Q: What does PBEsol give for a phosphorus-for-oxygen substitution (P_O) in trigonal Zr6NO (No. 163) (on 1 of 4 sublattice sites)?
A: The substitution energy E_sub is 3.7 eV.

Task: estimate the r²SCAN result for an ultrathin sheet of rhombohedral Sn2Se3 (No. 166) (2-layer stack).
Answer: DOS within ~0.2 eV of EF 0.341 states/eV per atom

Q: What does HSE06 give for triclinic hilgardite (Ca2H2B5O10Cl) (No. 1)?
A: The computed largest Eg near the Fermi energy is 6.930 eV and the computed energy separation between the highest filled and lowest empty states is 6.930 eV.

Task: estimate the r²SCAN result for the (100) surface of FrCdP (P4/nmm) (9.0 Å film).
Answer: valence band maximum below the vacuum level 3.0 eV

Q: What does LDA give for orthorhombic Ti3GaO (No. 63) (remark: doubtful: it includes the strain energy of another functional's geometry)?
A: The E_form is -1.6 eV atom⁻¹.

Task: estimate the r²SCAN+rVV10 result for a neutral nickel-on-tin antisite (Ni_Sn) (6-fold site) in monoclinic CuNi3Sn2Sb (No. 8) (35 atoms/cell).
Answer: DOS within ~0.4 eV of EF 0.551 states/eV per atom

Task: estimate the r²SCAN result for the (1 0 0) surface of tetragonal Ni2CuAl (No. 119) (5.3 Å thin film).
Answer: computed VBM–CBM gap 0.0 eV

Q: What does HSE06 give for the (11-20) surface of rhombohedral BaAgZn2 (No. 160) (9.0 Å thin film)?
A: The DOS within ~0.2 eV of EF is 0.664 states/eV per atom.